According to DFT (PBEsol), the (100) face of ordered PdGe0.5Si0.5 (space group Pmn2_1, orthorhombic) (film 7.0 angstroms in thickness) has a mean nearest-neighbour (NN) spacing of 2.408 Å, a vertical distance between the film's topmost and bottommost nuclei of 5.263 Å and a minimum atomic pair distance r_min of 2.344 Å.

At the DFT (PBE) level, the (110) face of half-Heusler MnPtSb (film 11.0 angstroms in thickness) shows a workfunction of 4.56 eV.

At the DFT (PBE) level, CrMoO6Sr2 (space group P4/mmm, tetragonal) (remark: not the ground state) shows a theoretical energy band gap of 0.00 eV.

According to DFT (PBE), the V_Cu[0] defect in AlCu2GaO4 (space group P-3m1, trigonal) (32 atoms per supercell) has a largest single-site spin moment (m_max) of 0.141 μ_B.